Simulation summary

Formula; Case; Functional; Bond distance between Ir and the ammonia nitrogen [angstrom]; min. Ir–water bond length [angstrom]; Longest Ir–O(H2O) bond [angstrom]
[Ir(NH3)2(H2O)4]³⁺ complex in water; singlet with an octahedral ligand arrangement; B3LYP-D4/C-PCM with no outer waters; 2.055; 2.069; 2.111